DFT results

| compound | space group | case | theory | remark | result |
|---|---|---|---|---|---|
| AgTl3Rb2O2S | Pmm2 | - | LAK | doubtful: the gap is so narrow that the bands may be inverted | hole mass (harmonic mean over directions) 0.438 m_e |
| YFeF6 | Fm-3m | - | PBEsol | doubtful | hole mass (harmonic mean over directions) 1.391 m_e |
| ScHf2Al9 | P4/mmm | neutral B interstitial, 24-atom cell, from the pure elements | PBEsol | - | defect formation energy 1.3 eV |
| ZrPtGa | P-62m | - | PBEsol | - | volume 17 Å³ per atom |
| BiCa2As | P4/mmm | tin dopant on a bismuth site (SnBi), 1/8 substitution | r²SCAN+SOC | - | density of states within about 0.4 eV of the Fermi level 0.444 states/eV per atom |
| PtSnO4 | P2/m | neutral tin monovacancy (VSn), simulation box of 24 atoms | DD-RSH-CAM | - | calculated widest gap near the Fermi level 1.568 eV; calculated gap between filled and empty levels 1.568 eV; largest spin moment on one atom 0.806 μB |
| Ta2TiHfGe2 | I4mm | scandium dopant on a tantalum site (ScTa), 1/10 substitution | r²SCAN | - | substitution energy 0.4 eV |
| Mg3Ir2RhIn3 | P-62m | (10-10) surface, 6.6 Å film | HSE06 | - | calculated band gap 0.0 eV |
| SrY2Ni4Ga2 | C2/m | neutral Ni vacancy (8-fold site), 27-atom cell, from the pure elements | HSE06 | doubtful: it includes the strain energy of another functional's geometry | defect formation energy 0.9 eV |
| Fe3Ru3V2 | R3m | osmium dopant on an iron site (Os_Fe) (next to 1 Fe, 7 Ru and 6 V), 1/12 substitution | PBEsol | - | substitution energy 1.1 eV |
| Ti4CrN5 | R-3m | - | PBEsol | - | elastic constant C13 186.1 GPa; elastic constant C33 478.8 GPa; elastic constant C44 220.3 GPa; largest spin moment on one atom 1.894 μB; Poisson's ratio (Hill average) 0.232 |
| Ni2Cu3Al2In3 | Cm | - | r²SCAN | - | volume 15 Å³ per atom |
| Ba3MnSb2O9 | P-3m1 | Bi substituting for Sb, 1 in 4 | PBEsol+DMFT | - | largest lasting moment of a d shell in the paramagnet 4.765 μB; largest instantaneous moment of a d shell 4.789 μB |
| Ag2GeSSe2 | Cmc21 | - | PET-OMat-S (machine-learned potential) | without LO-TO splitting | top optical phonon 311 cm⁻¹ |
| InCu2Ba | R-3m | gallium dopant on an indium site (GaIn), 1/8 substitution | PBEsol | - | density of states within about 0.4 eV of the Fermi level 0.543 states/eV per atom |
| Cs2GeI4 | I4/mmm | neutral iodine monovacancy (VI) (next to 1 Ge), simulation box of 35 atoms | r²SCAN | - | largest shift of a host atom 0.361 Å |